TaNbVW (F4̄3m, No. 216) by DFT-r2SCAN → volume-normalized absorption cross section of a small nanosphere in water (400–700 nm) 12 μm²/μm³, volume-normalized absorption cross section of a small nanosphere in water (700–1350 nm) 4.6 μm²/μm³
ZrRuIrIn (F4̄3m, No. 216) by DFT-r2SCAN → volume-normalized absorption cross section of a small nanosphere in water (400–700 nm) 8.8 μm²/μm³, volume-normalized absorption cross section of a small nanosphere in water (700–1350 nm) 2.7 μm²/μm³
NiBi₂ (C2/m, No. 12) by DFT-r2SCAN → volume-normalized absorption cross section of a small nanosphere in water (400–700 nm) 12 μm²/μm³, volume-normalized absorption cross section of a small nanosphere in water (700–1350 nm) 4.3 μm²/μm³
LaHf₄N₆ (Cmcm, No. 63) by DFT-r2SCAN → volume-normalized absorption cross section of a small nanosphere in water (400–700 nm) 2.4 μm²/μm³, volume-normalized absorption cross section of a small nanosphere in water (700–1350 nm) 16 μm²/μm³
ZrZnIn (Amm2) by DFT-r2SCAN → volume-normalized absorption cross section of a small nanosphere in water (400–700 nm) 14 μm²/μm³, volume-normalized absorption cross section of a small nanosphere in water (700–1350 nm) 6.4 μm²/μm³
Th₇Ru₃ (P6₃mc, No. 186) by DFT-r2SCAN → volume-normalized absorption cross section of a small nanosphere in water (400–700 nm) 13 μm²/μm³, volume-normalized absorption cross section of a small nanosphere in water (700–1350 nm) 2.9 μm²/μm³
Fe₇Ni₂ (P3̄m1, No. 164) by DFT-r2SCAN → volume-normalized absorption cross section of a small nanosphere in water (400–700 nm) 16 μm²/μm³, volume-normalized absorption cross section of a small nanosphere in water (700–1350 nm) 4.5 μm²/μm³
Ni5PdP2 (Immm) by DFT-r2SCAN → volume-normalized absorption cross section of a small nanosphere in water (400–700 nm) 16 μm²/μm³, volume-normalized absorption cross section of a small nanosphere in water (700–1350 nm) 5.6 μm²/μm³
NbV₂Ir (Ama2, No. 40) by DFT-r2SCAN → volume-normalized absorption cross section of a small nanosphere in water (400–700 nm) 10 μm²/μm³, volume-normalized absorption cross section of a small nanosphere in water (700–1350 nm) 2.8 μm²/μm³
Ba₂Pt₆AlP (R3̄m, No. 166) by DFT-r2SCAN → volume-normalized absorption cross section of a small nanosphere in water (400–700 nm) 15 μm²/μm³, volume-normalized absorption cross section of a small nanosphere in water (700–1350 nm) 5.4 μm²/μm³
Zr₅Co₂ (C2/c, No. 15) by DFT-r2SCAN → volume-normalized absorption cross section of a small nanosphere in water (400–700 nm) 13 μm²/μm³, volume-normalized absorption cross section of a small nanosphere in water (700–1350 nm) 4.2 μm²/μm³
Zr₈C₃O₂ (C2/m, No. 12) by DFT-r2SCAN → volume-normalized absorption cross section of a small nanosphere in water (400–700 nm) 17 μm²/μm³, volume-normalized absorption cross section of a small nanosphere in water (700–1350 nm) 6.5 μm²/μm³